DFT results

Within r2SCAN meta-GGA, calcium rhodium gallium phosphide (CaRh2GaP) [I4mm] is found to have a 400–700 nm absorption cross section per volume of a sphere in water in the small-particle limit of 17 μm²/μm³ and a 700–1350 nm absorption cross section per volume of a sphere in water in the small-particle limit of 6.7 μm²/μm³.